transition-state theory with Eckart tunneling on PW6B95-D3(BJ)//ωB97X-D3(BJ) run on gas-phase protolysis Ni(CH2CHCH2)Cp + H2O2 → Ni(OOH)Cp + CH3CHCH2 (remark: the same calculation in ωB97M-V missed its lab check on rates; needs a change of spin, so may be far slower; another path, which needs no crossing of spins, may set the rate) finished: log10(k_∞/cm³ molecule⁻¹ s⁻¹) at 100 °C on the triplet surface = -21.8, log10(k_∞/cm³ molecule⁻¹ s⁻¹) at 200 °C on the triplet surface = -20.0, log10(k_∞/cm³ molecule⁻¹ s⁻¹) at 300 °C on the triplet surface = -18.7, log10(k_∞/cm³ molecule⁻¹ s⁻¹) at 400 °C on the triplet surface = -17.8
r²SCAN run on amorphous In-Ga-Zn oxide (In:Ga:Zn = 4:2:3), O atom (bonded to 2 In and 1 Ga; 3.45 Å from the defect) at an O vacancy with one H 2.8 Å away (charge -1; as H on metal; the missing O was bonded to 3 In; the metals nearest to the vacant site are In at 1.9 Å, In at 2.0 Å, In at 2.5 Å, In at 3.1 Å and In at 3.2 Å) (remark: such values missed their lab check; a learned potential made the glass; metals trap two of the electrons, and in HSE06 such forms are almost never as stable as charge +1) finished: ¹⁷O C_Q = 5.15 MHz, η (EFG) = 0.37
rev-vdW-DF2 run on reaction Ir(MeCp)(chd)* → Ir(cyclo[C(CH2)CHCHCHCH])(chd)* + H* on Ir(211) precovered with 7.7 NH per nm², 1.82 nm² cell, chd: 1,3-cyclohexadiene finished: d(C–H) at the transition state for the bond being cleaved = 1.31 Å, TS imaginary mode frequency with a frozen slab (absolute value) = 377 cm-1, net QTAIM charge on the adsorbate in the transition state = 0.07 e, ΔE_ZPE‡ for the forward reaction = -0.12 eV
r²SCAN run on monoclinic Ga2O3, Cl–Zn complex (Cl(O)–Zn(Ga)), in its lowest form at each charge (remark: not checked against measurements) finished: Ω_rel at q = 0 = 10.9 Å3, formation energy sensitivity to equibiaxial tensile strain in the (001) plane for the defect with charge 0, ∂E_form/∂ε = -151 meV/%, strain derivative of the defect formation energy under uniaxial tension along [100], charge state 0 = -20 meV/%
r²SCAN run on HfSiO4 (I41/amd), Ni on Hf's site finished: number of unpaired electrons in the +2 charge state = 0.0, number of unpaired electrons in the -1 charge state = 3, number of unpaired electrons in the -2 charge state = 2, number of unpaired electrons in the -3 charge state = 1, Ni local moment for q = -1 (PAW sphere) = 2.00 μB, Ni local moment for q = -2 (PAW sphere) = 1.74 μB
ωB97M-V/SMD//B3LYP-D4 run on oxidation of the Si-Si bond of SiH(SiH3)F-SiH3 (Si cluster model) by H2O2(aq) with F⁻(aq), 3 further explicit waters, etchant at 1 mol/L, its parts already together, multistep oxidation (remark: this method missed its lab check; no saddle was found, so a constrained structure stands in for it) finished: TS1 electronic energy relative to infinitely separated reactants (Si-O bond forming, H transferring) = -9.6 kJ mol⁻¹
HSE06 on r²SCAN geometries run on bulk BP (F-43m) in which Sn substitutes for 3.12% of the B (N_Sn = 1.3×10²¹ cm⁻³), periodic array of neutral dopants, at the undoped r2SCAN lattice, no spin-orbit coupling (remark: this method missed its lab check) finished: m*_opt (undoped host, rigid bands, same electron concentration) = 0.410 m_e, unscreened plasma frequency ħω_p (rigid-band model of the undoped host, same electron density) = 2.12 eV
DD-r²SCAN run on alpha-Al2O3 (R-3c), Au on Al's site, net spin 2 μB at charge 0 and 1 μB at charge -1 finished: mass-weighted atomic displacement between the relaxed 0 and -1 charge states = 2.88 amu^½ Å, largest atomic displacement between the 0 and -1 charge states = 0.18 Å
RPBE run on O dangling bond (backed by one Si) near the interface of SiO2 on pseudomorphically strained Si0.5Ge0.5(001) lattice-matched to Si, 5.3 Å into the amorphous SiO2 from interface 1, total charge 0, reaction: O-H + H′2 → O-H′ + HH′ (remark: one path at one site in one model; the products have a lower arrangement; the same calculation in HSE06 missed its lab check) finished: final-state energy relative to the isolated neutral passivated site and gas-phase H2 = 0.20 eV
LAK on r²SCAN geometries run on amorphous In-Ga oxide (In:Ga = 1:2), O atom (bonded to 3 In and 1 Ga; 3.47 Å from the defect) at an O vacancy (charge 0; the missing O was bonded to 1 In and 2 Ga; nearest metals Ga at 1.2 Å, In at 2.2 Å, Ga at 2.6 Å, Ga at 2.8 Å and Ga at 3.5 Å) (remark: such values missed their lab check; a learned potential made the glass) finished: ¹⁷O C_Q = 2.05 MHz
GGA-PBEsol run on clean (0001) surface of ruthenium, band of the C-H stretch of CH3 bonded to N (the higher in wavenumber of 2 such; 2 modes per cell) at the reacting site before the step SiMe3* → SiMe2* + Me* (earlier: SiMe3(NMe2) dissociates at its bond to NMe2), 1.0 nm² cell (remark: such values missed their lab check in r2SCAN+rVV10) finished: intensity-weighted average harmonic wavenumber = 2894 cm-1
r²SCAN run on a-InGaZnO (In:Ga:Zn = 1:4:1), O atom (neighbours Ga at 1.77 Å (which has 4 O), Zn at 1.89 Å (3 O), Zn at 1.97 Å (4 O); 2.94 Å from the defect) at an O vacancy (charge +2; the missing O was bonded to 3 Ga; nearest metals Ga at 2.3 Å, Ga at 2.3 Å, Ga at 2.9 Å, Zn at 3.0 Å and Ga at 3.0 Å) (remark: such values missed their lab check; a learned potential made the glass; includes a lasting rearrangement of the glass) finished: ¹⁷O C_Q = 4.79 MHz, η (EFG) = 0.72
DD-PBE0 on r²SCAN geometries run on added Zn atom in a-Zn2SiO4, charge +2, mean over cells (remark: not checked against measurements; a learned potential made the glass) finished: effective migration barrier over 10 Å, measured from the lowest site = 2.03 eV
r²SCAN run on monoclinic ZrO2 (P21/c), Cl on O's site, on the O site with 3 Zr neighbours at a mean 2.09 Å, net spin 0 μB at charge +3 and 1 μB at charge +2, in a metastable form at charge +2 (remark: it has rearranged away from the named sites; the same atoms are lower as another defect; one charge is never the lowest (negative U); one vibration describes it poorly; one charge would lose its carrier to a band; the host also self-traps holes; such barriers missed their lab check, and real ones can be far lower) finished: classical barrier for hole capture at charge state +2 (configuration-coordinate diagram) = 0.74 eV
harmonic transition-state theory on r²SCAN+rVV10//rev-vdW-DF2 run on reaction Si3H8* → SiH3SiH2SiH2* + H* on Si-terminated PtSi(011) (axes b < a < c) precovered with 3.8 CH3 per nm², 1.58 nm² cell (remark: the same calculation in rev-vdW-DF2 missed its lab check on clean surfaces' barriers) finished: log10 of the forward rate coefficient in s⁻¹ at 200 °C = 8.8, log10 of the forward rate coefficient in s⁻¹ at 300 °C = 9.3, log10 of the forward rate coefficient in s⁻¹ at 400 °C = 9.6, log₁₀(k_−1/s⁻¹), reverse step, per site with θ = 1 for each reacting adsorbate, T = 300 °C = -3.8
r²SCAN with HSE06 band edges run on Aurivillius-phase SrBi2Ta2O9 (Cmc21), P substituting for Bi (P(Bi)), in the growth that favours it most, with chemical potentials relative to the elements of -3.95 eV for P and 0 eV for Bi (remark: not checked against measurements) finished: E_form at the VBM (q = +2) = -2.24 eV, E_form at the VBM (q = +1) = 0.62 eV, E_form at the VBM (q = 0) = 3.45 eV, formation energy with the Fermi level at midgap = 1.53 eV
r²SCAN+rVV10 run on WF6 at the mono-H-terminated Ge(110) surface, one H per topmost Ge, coverage 0.74 per nm², intact (remark: the gap nearly closes, so it's sensitive to the cell and method) finished: net atoms-in-molecules (Bader) charge on the adsorbate = -0.11 e, adsorption-induced vacuum level shift = 0.24 eV
rev-vdW-DF2 run on PF3 adsorbed on tetragonal MoSi2(110) with mixed Mo/Si termination (remark: this method missed its lab check) finished: binding energy to the surface (negative if bound) = -1.75 eV, E_f [HF(g)/PH3(g)/H2(g) reference] = -3.15 eV
r²SCAN ΔSCF on r²SCAN+rVV10 geometries run on bare, unpassivated (110) GaAs, N atom (bonded to 3 H, and to Ga of the surface) of intact adsorbed NH3, coverage 0.74 per nm² (remark: not checked against measurements) finished: nitrogen 1s core-electron binding energy shift (ΔCEBE) from N bonded to 3 H in gaseous NH3 = -0.12 eV, N 1s binding-energy shift excluding final-state relaxation, relative to N coordinated to 3 H in gaseous NH3 = 2.86 eV, final-state contribution to the N 1s core-level shift relative to N bonded to 3 H in gas-phase NH3 = -2.98 eV
r²SCAN with HSE06 band edges run on quartz-type GeO2, Pt substituting for Ge (Pt(Ge)) (remark: such peaks were too low in GaN) finished: emission maximum assuming radiative electron capture by a center of charge +1 = 2.35 eV
HSE run on A-La2O3, Co substituting for La (Co(La)), charge 0, spin 2, about Cs symmetry, nucleus: La with 7 O at 2.36 to 2.73 Å, 3.9 Å from the atom with the most spin, mean of 2 alike (remark: hardly checked against measurements for such a metal; the isotropic part lacks core polarization) finished: isotropic hyperfine constant a_iso of ¹³⁹La = 3.52 MHz, b(¹³⁹La) (A∥ = a_iso + 2b) = 0.80 MHz
r²SCAN run on Pt (Fm-3m), in shear on (110) along [1-10], other stresses relaxed (remark: a lower, probably false magnetic state was set aside; sensitive to the electronic smearing; past the first instability in r2SCAN) finished: τ_true(γ = 7%) = 2.46 GPa, τ_true(γ = 10.5%) = 2.84 GPa, τ_true(γ = 14%) = 3.14 GPa, τ_true(γ = 17.5%) = 3.66 GPa, τ_true(γ = 19.2%) = 3.92 GPa, τ_true(γ = 20.1%) = 4.01 GPa
r²SCAN ΔSCF run on amorphous Ga-Zn mixed oxide with a molar Ga-to-Zn ratio of 1:1, nearest metal to an H on metal at an O vacancy holding one H (charge +1) (remark: not checked against measurements; a learned potential made the glass; without the cell's charged background, about 0.2 eV higher per unit of positive charge) finished: mean Ga 2p core-level binding-energy shift over 14 Ga sites (relative to the Ga mean in the defect-free film) = 0.24 eV, Ga 2p CLS (min. of 14 Ga sites, site BE minus average Ga BE in the defect-free film) = -0.18 eV, Ga 2p chemical shift with respect to the average Ga 2p binding energy in the defect-free film, highest of 14 sites where that atom is gallium = 0.56 eV
HSE06 on r²SCAN geometries run on a-InGaZnO (In:Ga:Zn = 3:1:1), O atom (bonded to 2 In, 1 Ga and 1 Zn; to 2 In and 1 Ga without the defect; 3.87 Å from the defect) at interstitial H (charge +1; as a hydroxyl; nearest metals Zn at 2.3 Å, In at 2.6 Å, In at 2.6 Å, In at 2.6 Å and In at 3.0 Å) (remark: such values missed their lab check; a learned potential made the glass; the structure isn't a minimum in HSE06; includes a lasting rearrangement of the glass) finished: ¹⁷O C_Q = -3.05 MHz